First-principles data

At the TM level, ordered In0.25Ga0.5Al0.25 in Pmmm, #47 shows a density of states within about 0.2 eV of the Fermi energy of 0.415 states/eV per atom and a Fermi velocity averaged over the Fermi surface of 10.23 10⁵ m/s.
At the DFT-PBEsol level, MoSi2-type Ti2Pd in I4/mmm, #139 (ε_[100] = -1.5%, uniaxial) shows a density of states within about 0.2 eV of the Fermi energy of 0.642 states/eV per atom, a Fermi velocity averaged over the Fermi surface of 4.031 10⁵ m/s, an elastic strain energy of 1.900 meV per atom and an axial stress under uniaxial loading (tensile positive) of -2.314 GPa.
According to DFT-r2SCAN, L12 TiPd3 ((001) in-plane biaxial strain of -2%) has a density of states within about 0.2 eV of the Fermi energy of 0.457 states/eV per atom, a Fermi velocity averaged over the Fermi surface of 2.401 10⁵ m/s, an elastic strain energy of 10.91 meV per atom and an average in-plane stress (σ_xx + σ_yy)/2 (tensile > 0) of -6.307 GPa.
According to TM, Zr2VB4 in Immm, #71 ((001) in-plane biaxial strain of +2.4%) has a density of states within about 0.2 eV of the Fermi energy of 0.497 states/eV per atom, an elastic strain energy of 15.32 meV per atom and an average in-plane stress (σ_xx + σ_yy)/2 (tensile > 0) of 9.302 GPa.
At the DFT-r2SCAN level, RuAl3 in Cmcm, #63 (fixed NiAl3 cell) shows a density of states within about 0.2 eV of the Fermi energy of 0.348 states/eV per atom.
According to r²SCAN+SOC, LaCuSi in P6_3/mmc, #194 (ε_[11-20] = -3%, uniaxial) has a density of states within about 0.2 eV of the Fermi energy of 0.540 states/eV per atom.
According to MS1, Ag2HfZn3 in P4/mmm, #123 (fixed Mg2HfZn3 cell) has a density of states within about 0.2 eV of the Fermi energy of 0.425 states/eV per atom.
According to r²SCAN+rVV10, Mo2SSe2Te in P3m1, #156 has a density of states within about 0.2 eV of the Fermi energy of 0.399 states/eV per atom.
At the LAK level, Hf3CN2 in I4/mmm, #139 (fixed Ti3CN2 cell) shows a density of states within about 0.2 eV of the Fermi energy of 0.184 states/eV per atom.
At the optB86b-vdW level, Ti2Se in P6_3/mmc, #194 shows a density of states within about 0.2 eV of the Fermi energy of 0.685 states/eV per atom.
According to MS-B86bl, BaPd2 in P6/mmm, #191 has a density of states within about 0.2 eV of the Fermi energy of 0.183 states/eV per atom and a Fermi velocity averaged over the Fermi surface of 4.633 10⁵ m/s.
According to DFT (LDA), Li2AgSn in Fm-3m, #225 has a density of states within about 0.2 eV of the Fermi energy of 0.268 states/eV per atom and a Fermi velocity averaged over the Fermi surface of 11.23 10⁵ m/s.
According to MN12-L, CrB-type VB (ε_[010] = -2.4%, uniaxial) has a density of states within about 0.2 eV of the Fermi energy of 0.267 states/eV per atom and a Fermi velocity averaged over the Fermi surface of 4.018 10⁵ m/s.
At the DFT (LDA) level, MgMnPt4Au2N2 in I4/mmm, #139 (remark: not the ground state) shows a density of states within about 0.2 eV of the Fermi energy of 0.391 states/eV per atom, a spin polarization near the Fermi level of -3.11 % and a maximum spin magnetic moment on a single atom of 3.381 μ_B.
At the DFT (LDA) level, ZrAuInSn in Pmmm shows a density of states within about 0.2 eV of the Fermi energy of 0.431 states/eV per atom and a Fermi velocity averaged over the Fermi surface of 5.934 10⁵ m/s.
According to WC, Y3PtZn3Si2 in P-62m, #189 has a density of states within about 0.2 eV of the Fermi energy of 0.433 states/eV per atom.